Task: estimate the r2SCAN+rVV10 result for LaNiO<sub>3</sub> (R-3c, rhombohedral).
Answer: calculated direct band gap 0.83 eV

Q: What does r2SCAN+rVV10 give for YIn<sub>3</sub>Cl<sub>6</sub> (P2<sub>1</sub>, monoclinic)?
A: The D<sub>calc</sub> is 3.63 g/cm^3 and the cohesive energy (E<sub>coh</sub>) is 3.69 eV/atom.